Computed values

- free-standing (101) slab of tetragonal (P42/nmc) Hf$_{0.5}$Zr$_{0.5}$O$_2$ with 8 cation layers, indexed on a 3.6 × 3.6 × 5.2 Å cell, Hf and Zr in alternate planes, in-plane lattice relaxed, with areas as cut, bare: r2SCAN+rVV10 (remark: not checked against measurements) mean bond length in cation plane 7 from the higher-E$_{vac}$ surface 2.153 angstrom, mean bond length in cation plane 8 from the higher-E$_{vac}$ surface 2.163 angstrom
- isolated slab with 10 metal-atom layers built from bulk ferroelectric Pca21 HfO$_2$ in the (011) orientation, polar axis ∥ c, adsorbate-free: r2SCAN+rVV10 (remark: not checked against measurements; it may have no barrier to the lower form; only metastable) average bond length d$_{avg}$ in cation layer 7 counted from the face on the positive side of the polarization 2.114 angstrom, average bond length d$_{avg}$ in cation layer 8 counted from the face on the positive side of the polarization 2.119 angstrom, average bond length d$_{avg}$ in cation layer 9 counted from the face on the positive side of the polarization 2.121 angstrom, average bond length d$_{avg}$ in cation layer 10 counted from the face on the positive side of the polarization 2.077 angstrom
- isolated slab with 8 metal-atom layers built from bulk ferroelectric Pca21 ZrO$_2$ in the (101) orientation, polar axis [001], H$_2$O-covered surfaces (1 H$_2$O/37 Å² each): r2SCAN+rVV10 (remark: not checked against measurements; it may have no barrier to the lower form; only metastable) average bond length d$_{avg}$ in cation layer 7 counted from the face on the positive side of the polarization 2.131 angstrom, average bond length d$_{avg}$ in cation layer 8 counted from the face on the positive side of the polarization 2.088 angstrom